Calculated properties

Crystal & Symmetry & Method & net magnetic moment μ [Bohr magnetons per atom] \\
\hline
VScAs & Pnma, #62 & r²SCAN & 0.00 \\
Ta$_4$FeCoO$_{12}$ & Cmmm, #65 & r²SCAN+U & 0.00 \\
Sr$_2$EuB$_2$O$_6$ & C2/m, #12 & r²SCAN & 0.64 \\
AgOHF & P2$_1$2$_1$2$_1$, #19 & r²SCAN & 0.00 \\
CoHf$_4$ & I4/m, #87 & r²SCAN & 0.29 \\
Pa$_2$AsN$_2$ & P-3m1, #164 & r²SCAN & 0.19 \\
Fe$_2$LaGeN & Cmcm, #63 & r²SCAN & 0.00 \\
PuO$_2$Cl$_2$ & Pnma, #62 & r²SCAN+U & 0.40 \\
BaMn$_2$P$_4$O$_{14}$ & P-1, #2 & r²SCAN+U & 0.00 \\
CoSc$_2$As & Amm2, #38 & r²SCAN & 0.00 \\
RbCuCrCl6 & C2 & r²SCAN+U+rVV10 & 0.00 \\
RuFeSr$_3$O$_7$ & I4mm, #107 & r²SCAN+U & 0.00 \\
CoFe$_2$La$_8$ & P-1, #2 & r²SCAN & 0.00 \\
Sr2ScWO6 & R-3 & r²SCAN+U & 0.00 \\
Ni$_2$CaTeO$_6$ & R3, #146 & r²SCAN+U & 0.00 \\
Ni$_3$Co$_7$ & Amm2, #38 & r²SCAN & 1.51 \\
YFe2CP & Cmcm & r²SCAN & 0.00 \\
IrInBa$_4$O$_8$ & Cmmm, #65 & r²SCAN & 0.00 \\
CuBi$_2$Cs$_4$Cl$_{12}$ & C2/m, #12 & r²SCAN+rVV10 & 0.00 \\
Sr3Th2NpN6 & C2/m & r²SCAN & 0.25 \\
PtMnAcO$_6$ & P312, #149 & r²SCAN & 0.22 \\
LaCo8P5 & Pmmn & r²SCAN & 0.00 \\
Pt2MnAl & P4/mmm & r²SCAN & 0.00 \\
Mg$_2$Sc$_6$CN & Fm-3m, #225 & r²SCAN & 0.14 \\
Cr2Th3N6 & I4/mmm & r²SCAN & 0.00 \\
sodium iron double molybdate & C2/c, #15 & r²SCAN+U & 0.00 \\
FeGdTeO$_6$ & P-31c, #163 & r²SCAN+U & 0.00 \\
NbNiO$_4$ & C2/m, #12 & r²SCAN+U & 0.17 \\
Rh$_5$FeSc$_2$ & Pbam, #55 & r²SCAN & 0.00 \\
IrFeCd$_2$O$_6$ & P2$_1$/c, #14 & r²SCAN+U & 0.00 \\
FePd5Cu6 & Immm & r²SCAN & 0.35 \\
UCdKTe$_3$ & P2$_1$/m, #11 & r²SCAN+rVV10 & 0.50 \\